{"compound": "EuHCl", "space_group": "P4/nmm, #129", "system": "uniaxial strain ∥ [110]: +0.5%", "method": "PBEsol", "V/N [Å³/atom]": 17}
{"compound": "AgGdMg₂", "space_group": "I4/mmm, #139", "method": "PBEsol", "electronic DOS in a window of about ±0.4 eV centered on the Fermi energy [states/eV per atom]": 1.187, "arithmetic mean of the Voigt and Reuss shear moduli [GPa]": 21.30, "VRH Young's modulus [GPa]": 56.23, "max. atomic spin moment m_s [μ_B]": 7.174, "Poisson's ratio (Voigt–Reuss–Hill average)": 0.320, "longitudinal sound speed in the polycrystalline material [km s⁻¹]": 3.633}
{"compound": "Zn₂Ir₂VTiMg₂", "space_group": "P-4m2, #115", "method": "HSE06", "ΔE_f [eV per atom]": -0.4}
{"compound": "Zr2CoNiSb2", "space_group": "P-4m2", "system": "on the lattice of Zr2CoNiBi2", "method": "r2SCAN", "mean distance to the closest neighbouring atom [Å]": 2.676, "⟨d⟩ from the Sb site to its 4 NNs [Å]": 2.690}
{"compound": "MnCs₂F₅", "space_group": "P4/mmm, #123", "system": "(001) biaxial strain, ε_∥ = +1.5%, ε_⊥ = 0", "method": "PBEsol", "remark": "not the ground state; doubtful: the gap is so narrow that the bands may be inverted", "conduction-band effective mass [mₑ]": 3.57}
{"compound": "BaAs₃", "space_group": "P2₁/c, #14", "method": "HSE06", "remark": "doubtful", "harmonic mean of the directional hole effective masses [mₑ]": 0.907}
{"compound": "Ni₂CdMn", "space_group": "I4/mmm, #139", "method": "PBEsol+SOC", "net magnetization [μ_B/atom]": 0.0}
{"compound": "Lu2ScInN", "space_group": "P4/mmm", "method": "PBEsol", "ΔE_f [eV per atom]": -1.1}
{"compound": "Co₃MoW₂", "space_group": "Pmm2, #25", "system": "(010) biaxial strain, ε_∥ = +2.4%, ε_⊥ = 0", "method": "r2SCAN", "remark": "doubtful", "E(ε) − E(0) [meV atom⁻¹]": 26.67}
{"compound": "C₄H₁₂Br₆O₄Ta₂", "space_group": "P-1, #2", "system": "under 1.5 GPa", "method": "HSE12+SOC", "remark": "doubtful", "harmonic mean of the directional hole effective masses [mₑ]": 3.485}
{"compound": "Pb₃Si₁₃", "space_group": "R3m, #160", "method": "r2SCAN", "V/N [Å³/atom]": 23}
{"compound": "MoCl₃", "space_group": "Pm-3m, #221", "system": "under 1 GPa", "method": "MS-PBEl", "electronic DOS in a window of about ±0.2 eV centered on the Fermi energy [states/eV per atom]": 1.150, "average band velocity magnitude at E_F [10⁵ m/s]": 3.574}